Calculated properties

We ran r²SCAN's bands fitted to HSE06's (with spin-orbit coupling) on Pd3SnO8 [P21/c] (temperature: 900, bands: hse06, carriers: electrons, doping: 19) and found that its SOC-included HSE06 gap of the input bands is 1.73 eV. We ran r²SCAN's bands fitted to HSE06's (with spin-orbit coupling) on CaLuCuZn3As4 [P3m1] (temperature: 900, bands: hse06, carriers: electrons, doping: 19) and found that its SOC-included HSE06 gap of the input bands is 0.61 eV. We ran r²SCAN's bands fitted to HSE06's (with spin-orbit coupling) on trigonal YCuTe$_2$ [P3m1] (temperature: 900, bands: hse06, carriers: holes, doping: 19) and found that its SOC-included HSE06 gap of the input bands is 1.02 eV. When tetragonal Ag$_2$ZnGeTe$_4$ [I$\bar{4}$] (temperature: 900, bands: hse06, carriers: holes, doping: 19) is calculated with r²SCAN's bands fitted to HSE06's (with spin-orbit coupling), the SOC-included HSE06 gap of the input bands is 0.68 eV. When rhombohedral molybdic oxide [R$\bar{3}$] (temperature: 900, bands: hse06, carriers: electrons, doping: 19) is calculated with r²SCAN's bands fitted to HSE06's (with spin-orbit coupling), the SOC-included HSE06 gap of the input bands is 3.35 eV. When cinnabar HgTe [P3121] (temperature: 300, bands: hse06, carriers: holes, doping: 19) is calculated with r²SCAN's bands fitted to HSE06's (with spin-orbit coupling), the SOC-included HSE06 gap of the input bands is 0.91 eV. We ran r²SCAN's bands fitted to HSE06's (with spin-orbit coupling) on kesterite Ag$_2$ZnSnTe$_4$ (temperature: 600, bands: hse06, carriers: holes, doping: 19) and found that its SOC-included HSE06 gap of the input bands is 0.66 eV. We ran r²SCAN's bands fitted to HSE06's (with spin-orbit coupling) on keutschite (AgCu$_2$AsS$_4$) and found that its SOC-included HSE06 gap of the input bands is 1.46 eV. When rhombohedral Li$_5$SrMgBi$_2$Sb [R3m] is calculated with r²SCAN's bands fitted to HSE06's (with spin-orbit coupling), the SOC-included HSE06 gap of the input bands is 0.32 eV. When Li4BaSe3 [R-3m] (temperature: 300, bands: hse06, carriers: holes, doping: 19) is calculated with r²SCAN's bands fitted to HSE06's (with spin-orbit coupling), the SOC-included HSE06 gap of the input bands is 3.08 eV. When rhombohedral Ge$_4$Te$_3$S [R$\bar{3}$m] (temperature: 600, bands: hse06, carriers: holes, doping: 19) is calculated with r²SCAN's bands fitted to HSE06's (with spin-orbit coupling), the SOC-included HSE06 gap of the input bands is 0.37 eV. When rhombohedral AgCuSc$_2$Te$_4$ [R3m] (temperature: 900, bands: hse06, carriers: electrons, doping: 19) is calculated with r²SCAN's bands fitted to HSE06's (with spin-orbit coupling), the SOC-included HSE06 gap of the input bands is 0.69 eV. When double perovskite Cs$_2$CuSbCl$_6$ (temperature: 300, bands: hse06, carriers: electrons, doping: 19) is calculated with r²SCAN's bands fitted to HSE06's (with spin-orbit coupling), the SOC-included HSE06 gap of the input bands is 1.67 eV. When chalcopyrite BeSiN2 [I-42d] (temperature: 300, bands: hse06, carriers: holes, doping: 19) is calculated with r²SCAN's bands fitted to HSE06's (with spin-orbit coupling), the SOC-included HSE06 gap of the input bands is 4.86 eV. When rhombohedral Cu$_3$AsS$_3$ [R3c] (temperature: 600, bands: hse06, carriers: electrons, doping: 19) is calculated with r²SCAN's bands fitted to HSE06's (with spin-orbit coupling), the SOC-included HSE06 gap of the input bands is 1.90 eV. We ran r²SCAN's bands fitted to HSE06's (with spin-orbit coupling) on tetragonal In$_2$GeS [I$\bar{4}$2d] (temperature: 900, bands: hse06, carriers: holes, doping: 19) and found that its SOC-included HSE06 gap of the input bands is 0.60 eV.